Computed values

Ti3MoC4 [R-3m] (spin-orbit: if heavy) was studied in r2SCAN, where its resistivity at 300 K of a square wire 8 nm wide in r2SCAN, with any correction for spin-orbit coupling equals 67.7 μΩ cm. tetragonal tin iridium oxide Sn2IrO6 [P42/mnm] was studied in HSE06, where its calculated band gap equals 1.68 eV.